Calculated properties

[DFT (PBEsol)] spinel Hf3N4: energy relative to the I-43d structure = 28.89 meV/atom